HSE06 on r2SCAN geometries predicts that an O atom (bonded to 1 In and 3 Zn; 3.02 Å from the defect) at interstitial H (charge -1; as H on metal; nearest metals Zn at 1.6 Å, In at 2.0 Å, Zn at 2.3 Å, Zn at 2.8 Å and In at 3.3 Å) in amorphous In-Zn oxide (In:Zn = 1:2) (remark: such values missed their lab check; a learned potential made the glass; usually not the lowest form at this charge) has a ¹⁷O C_Q of -2.51 MHz.
HSE06 on r2SCAN geometries gives an O atom (bonded to 2 In and 1 Ga; 3.74 Å from the defect) at interstitial H (charge -1; as H on metal; nearest metals Ga at 1.5 Å, Ga at 2.5 Å, Ga at 2.6 Å, Zn at 3.2 Å and Ga at 3.4 Å) in InGaZnO4 (amorphous, low density, 5.53 g/cm³) (remark: such values missed their lab check; a learned potential made the glass; usually not the lowest form at this charge; includes a lasting rearrangement of the glass) a ¹⁷O C_Q of 5.52 MHz.
HSE06 on r2SCAN geometries gives an O atom (bonded to 4 In at 2.07 to 2.31 Å) in amorphous In-Ga-Zn oxide (In:Ga:Zn = 10:1:1) (defect-free, quenched sample 1) (remark: such values missed their lab check; a learned potential made the glass) a ¹⁷O C_Q of 2.50 MHz.
r²SCAN gives an O atom (bonded to 2 In and 1 Ga; 2.88 Å from the defect) at an O vacancy holding two H (charge 0; as two H on metals; the missing O was bonded to 3 In; nearest metals In at 2.0 Å, In at 2.2 Å, In at 2.3 Å, Ga at 3.0 Å and Zn at 3.1 Å) in amorphous indium gallium zinc oxide with an atomic ratio of In:Ga:Zn = 4:2:3 (remark: such values missed their lab check; a learned potential made the glass) a ¹⁷O C_Q of 4.53 MHz and a η (EFG) of 0.78.
HSE06 on r2SCAN geometries predicts that an O atom (bonded to 2 In and 1 Zn; 3.90 Å from the defect) at an O vacancy (charge +2; the missing O was bonded to 1 In, 2 Ga and 1 Zn; nearest metals Zn at 2.0 Å, In at 2.1 Å, Ga at 2.2 Å, Ga at 2.3 Å and In at 3.7 Å) in amorphous indium gallium zinc oxide with an atomic ratio of In:Ga:Zn = 3:1:2 (remark: such values missed their lab check; a learned potential made the glass; includes a lasting rearrangement of the glass) has a ¹⁷O C_Q of 4.49 MHz.